Calculated properties

HSE06-D3(BJ)//r2SCAN+rVV10 predicts that the etch step (*N)2Si(OH)2 + HCOOH(g) → (*N)Si(OCHO)(OH)2 + *NH (HCOOH breaking the Si-N back bond; once the site has reacted with 1 H2O; the site also has a dative bond to *NH2) on Si3N4(0001) (β phase) covered by NH2 at 6.0 per nm² and NH at 6.0 per nm² (1.50 nm² cell) (remark: not checked against measurements; other bonds change too) has a reaction energy (from the separated reactants to the product, at the best site found) of -1.31 eV.
PBE0-D3(BJ)//ωB97X-D3(BJ) predicts that the gas-phase ion-pair formation e⁻ + AlMe3(CO) → AlMe2(CO)⁺ + CH3⁻ + e⁻ (remark: not checked against measurements) has a thermochemical threshold energy at 0 K of 9.26 eV.